wurtzite AlN with La on 8.33% of the cation sites, (0001) film at 0% biaxial strain, one quasi-random Al44La4N48 cell, uniform polarization reversal through the layered hexagonal structure by GGA-PBEsol (remark: the same calculation in r2SCAN+rVV10 missed its lab check; real films switch at far lower fields) => theoretical intrinsic coercivity from the steepest slope of the polarization-reversal path, forward 34.0 MV/cm, intrinsic coercive field from the maximum slope of the switching path, backward 33.3 MV/cm
Pca2_1 HfO2:Zr (25% of cation sites) with the dopants placed in successive adjacent cation planes perpendicular to the polar phase's c axis, uniform switching with interconversion of polar and spacer layers, Hf24Zr8O64 supercell, no external stress by r2SCAN+rVV10 (remark: this method missed its lab check; another path to the same state is lower; real films switch at far lower fields) => theoretical intrinsic coercivity from the steepest slope of the polarization-reversal path, forward 17.2 MV/cm, intrinsic coercive field from the maximum slope of the switching path, backward 17.2 MV/cm
HfO2 in the polar orthorhombic phase (space group Pca2_1, No. 29) with uncompensated V_O on 1.56% of O sites, zero stress, Hf32O63 supercell, homogeneous switching via Pbcm with O atoms crossing the cation planes by r2SCAN+rVV10 (remark: this method missed its lab check; real films switch at far lower fields) => theoretical intrinsic coercivity from the steepest slope of the polarization-reversal path, forward 17.0 MV/cm, intrinsic coercive field from the maximum slope of the switching path, backward 17.1 MV/cm
polar orthorhombic ZrO2 with both Ge substitution (6.25% of cation sites) and uncompensated O-site vacancies (3.12% of O sites), unstressed, one Zr30Ge2O62 SQS, uniform polarization inversion, SA-type oxygen displacement across the cation planes, Pbcm structure on the path by r²SCAN (remark: the same calculation in r2SCAN+rVV10 missed its lab check; real films switch at far lower fields) => theoretical intrinsic coercivity from the steepest slope of the polarization-reversal path, forward 12.6 MV/cm, intrinsic coercive field from the maximum slope of the switching path, backward 12.7 MV/cm